Simulation summary

## Ca2Ti5O9 (space group P-1), (10-1) surface, on: cation
r²SCAN+U results
O adsorption energy at a metal or metalloid cation site: -1.91 eV
E_ads(OH) on a metal or metalloid ion: -1.93 eV
adsorption-energy difference, O less OH, on a metal or metalloid ion: 0.02 eV